Computed values

amorphous InGaZnO4 of low density (5.53 g/cm³), O atom (bonded to 1 Ga and 2 Zn at 1.83 to 2.10 Å), defect-free, quenched sample 8 by LAK on r2SCAN geometries (remark: such values missed their lab check; a learned potential made the glass; the sign means little, as η is near 1) => quadrupole coupling C_Q of ¹⁷O 4.74 MHz
amorphous In-Ga-Zn oxide (In:Ga:Zn = 1:3:2), O atom (bonded to 1 In, 1 Ga and 1 Zn; 2.68 Å from the defect) at interstitial H (charge +1; as a hydroxyl; nearest metals Ga at 2.5 Å, Ga at 2.6 Å, In at 2.9 Å, In at 3.3 Å and Zn at 3.5 Å) by DFT-r2SCAN (remark: not checked against measurements; a learned potential made the glass; without the cell's charged background, about 0.2 eV higher per unit of positive charge; with the core hole its sign may differ) => initial-state O 1s binding-energy shift (relative to its element's mean in the defect-free film) 0.06 eV, initial-state O 1s binding-energy shift (relative to the same atom without the defect) 0.12 eV
(101) surface of α-cristobalite SiO$_2$ with 4.9 Q³ silanols per nm², reaction O-H* + SiH2I2 → O-SiHI2* + H2 (first ligand exchange), slab area 1.63 nm² per cell by transition-state theory on HSE06-D3(BJ)//r2SCAN+rVV10 with a ωB97M-V cluster correction (remark: r2SCAN+rVV10 missed its lab check on barriers) => log10 of the rate of crossing the barrier in s⁻¹ (from the gas at 1 Torr, per free site, 100 °C) -12.3, log10 of the rate of crossing the barrier in s⁻¹ (from the gas at 1 Torr, per free site, 200 °C) -9.7, log10 of the rate of crossing the barrier in s⁻¹ (from the gas at 1 Torr, per free site, 300 °C) -8.0, log10 of the rate of crossing the barrier in s⁻¹ (from the gas at 1 Torr, per free site, 400 °C) -6.8, log10 of the rate constant of crossing the barrier in s⁻¹ (from the adsorbed state, 100 °C) -9.1, log10 of the rate constant of crossing the barrier in s⁻¹ (from the adsorbed state, 200 °C) -4.7
amorphous indium gallium zinc oxide with an atomic ratio of In:Ga:Zn = 5:1:3, interstitial H (charge 0; as H on metal; nearest metals Zn at 1.7 Å, In at 2.2 Å, Zn at 2.6 Å, Ga at 3.0 Å and Ga at 3.2 Å) by HSE06 on r2SCAN geometries (remark: not checked against measurements; a learned potential made the glass; the structure isn't a minimum in HSE06; this form is never the stable one in HSE06) => standard deviation of the whole ESR pattern from In, Ga and H hyperfine splittings 22.9 mT, standard deviation of the whole ESR pattern from In, Ga and H hyperfine splittings (without the nucleus that adds most) 15.5 mT, participation ratio of the spin (as a share of a cell of about 170 atoms) 0.033
gaseous SiH(OH), name: hydrido(hydroxo)silicon by ωB97X-D3(BJ) => harmonic wavenumber (mode 1 of 6 in ascending order) 672 cm-1, harmonic wavenumber (mode 2 of 6 in ascending order) 809 cm-1, harmonic wavenumber (mode 3 of 6 in ascending order) 875 cm-1, harmonic wavenumber (mode 4 of 6 in ascending order) 968 cm-1, harmonic wavenumber (mode 5 of 6 in ascending order) 2045 cm-1, harmonic wavenumber (mode 6 of 6 in ascending order) 3889 cm-1
Σ3 (111)[1$\bar{1}$0] symmetric tilt CSL boundary in CsCl-type RuAl with Ru substituted by W, one impurity atom per 0.62 nm² by DFT-r2SCAN (remark: not checked against measurements; the fracture surfaces are metastable) => Rice-Wang change in the work of separation per solute atom (negative if embrittling) (solute at its most stable site on either fracture surface) -0.61 eV, change in the work of separation per area (solute at its most stable site on either fracture surface) -0.16 J/m², free-surface segregation energy from a substitutional site in bulk RuAl (negative if bound) (solute at its most stable site on either fracture surface) -1.41 eV
unsupported (001) nanosheet comprising 6 cationic layers of m-ZrO$_2$ (P21/c), each surface carrying 2 added NH$_3$ per 27 Å² by r2SCAN+rVV10 (remark: not checked against measurements; sensitive to the arrangement of H; the k-mesh can miss a band edge) => electron affinity (from the bulk band edge, mean of both faces) 0.52 eV
monoclinic hafnia, point defect Cu$_{\mathrm{i}}$, +2 charge state, S = 1/2, near-Ci symmetry by DD-PBE0 on HSE06 geometries => net spin on all the Cu atoms 0.62 electrons, net spin on all the Hf atoms -0.01 electrons, net spin on all the O atoms 0.39 electrons
a-GaZnO (Ga:Zn = 2:1), O vacancy (charge +1; the missing O was bonded to 2 Ga and 1 Zn; nearest metals Zn at 1.6 Å, Ga at 1.7 Å, Ga at 3.1 Å, Ga at 3.3 Å and Ga at 3.3 Å) by DFT-r2SCAN (remark: not checked against measurements; a learned potential made the glass; this form is never the stable one in HSE06) => standard deviation of the whole ESR pattern from In, Ga and H hyperfine splittings 53.3 mT, standard deviation of the whole ESR pattern from In, Ga and H hyperfine splittings (without the nucleus that adds most) 6.1 mT, participation ratio of the spin (as a share of a cell of about 170 atoms) 0.041
TiI3 adsorbed on the Al-terminated (110) surface of γ-TiAl by detailed balance with unit sticking on RPBE//rev-vdW-DF2 (remark: the same calculation in rev-vdW-DF2 missed its lab check on binding energies) => log10 of the desorption rate constant in s⁻¹ (200 °C) -1.2, log10 of the desorption rate constant in s⁻¹ (300 °C) 2.1, log10 of the desorption rate constant in s⁻¹ (400 °C) 4.4
the reaction CH3CH2C* → CH3CHC* + H* on Si-terminated TiSi(210) (axes b < c < a) by harmonic transition-state theory on rev-vdW-DF2 (remark: this method missed its lab check on barriers) => log10 of the forward rate constant in s⁻¹ (200 °C) 8.5, log10 of the forward rate constant in s⁻¹ (300 °C) 9.3, log10 of the forward rate constant in s⁻¹ (400 °C) 9.9, log10 of the backward rate constant in s⁻¹ (300 °C, per site at unit coverages) 10.2
Si(100)-(2×1), with one H on each dimer atom versus amorphous SiO2 with 4.1 OH per nm², initial uptake of Si2Cl6 after the inhibitor (dimethylamino)trimethylsilane (100 Pa; a layer with a one-molecule gap in each cell wherever it stays), precursor at 10 Pa by transition-state theory on HSE06-D3(BJ)//r2SCAN+rVV10 (no better than guessing on published processes) (remark: r2SCAN+rVV10 missed its lab check on sticking probabilities; first steps on ideal surfaces, not a film's selectivity; one patch of a glass that a learned potential made; the limits are for a further step that takes 1 s or no time; the slab has a lower form; this approach missed its lab check on selectivity) => lower limit of log10 of the uptake rate on H-terminated Si over that on SiO2 (250 °C) -4.6, upper limit of log10 of the uptake rate on H-terminated Si over that on SiO2 (250 °C) -1.5
oxidation of the Ge-Si bond in the SiGe cluster model Ge(OH)$_2$F-SiH$_3$ by aqueous peracetic acid, 3 additional explicit water molecules, 1 M etchant, stepwise oxidation by LC-ωPBE-D3(BJ)/SMD//B3LYP-D4 (remark: this method missed its lab check; the change with temperature is unreliable; a lower path may exist; ωB97M-V's barriers for Ge and SiGe are far above those from measured etch rates) => log10 of the Eyring rate per bond in s⁻¹ (80 °C, 1 mol/L of etchant) -0.4
the reactant complex of the gas-phase reaction Si(CH3)3(NHSi(CH3)3) + HOSiH2OSiH2OH → Si(CH3)3(OSiH2OSiH2OH) + Si(CH3)3(NH2), singlet; path: proton relay through the neighboring OH; second reactant: a molecular model of a pair of neighbouring silanols; surface modeled: silica by ωB97X-D3(BJ) => Si-N distance (bond that the reaction breaks) 1.75 Å, Si-N Mayer bond order (bond that the reaction breaks) 0.99, H-O distance (shorter bond that the reaction breaks) 0.96 Å, H-O Mayer bond order (shorter bond that the reaction breaks) 0.91, H-O distance (longer bond that the reaction breaks) 0.99 Å, H-O Mayer bond order (longer bond that the reaction breaks) 0.85
the gas-phase protolysis CrO2Cl2 + HCOOH → CrO2(HCOO)Cl + HCl by PBE0-D3(BJ)//ωB97X-D3(BJ) (remark: the same calculation in ωB97M-V missed its lab check on transition metals' reaction enthalpies) => reaction enthalpy at 298 K 40.6 kJ/mol
bare (111)-oriented iridium surface, C atom (in CH2; bonded to 2 H, and to 2 Ir of the surface) of the adsorbed product of the step Me* → CH2* + H* (earlier: Me is adsorbed alone), adsorbate coverage of 0.98 per nm² by RPBE ΔSCF on r2SCAN+rVV10 geometries (remark: not checked against measurements; the product may have lower forms) => core-level C 1s binding-energy shift (relative to C bonded to 4 H in gaseous CH4, after adding the adsorbate-free surface's work function) -2.36 eV